DFT results

With LAK on r2SCAN geometries, we obtain for V-doped Si3Ge (P-4m2, 2.08% of Si sites substituted, 7.5×10²⁰ cm⁻³) (ordered alloy, neutral dopants (periodic supercell), site neighbored by 2 Si and 2 Ge, pristine r2SCAN lattice, site symmetry mm2, spin-orbit coupling excluded) (remark: not checked against measurements; another form is close in energy, and other methods may prefer it) a mean position of the majority-spin V d resonance in the conduction band with respect to the valence band top of 1.40 eV, a majority-spin conduction-band V d level, bottom relative to E_VBM of 1.11 eV, a top of the vanadium d level, majority spin, in the conduction band, above the valence band edge of 1.89 eV, an occupancy of the majority-spin V d-like state in the CB of 0.0 % and a V weight of the majority-spin V d level in the conduction band of 49 %.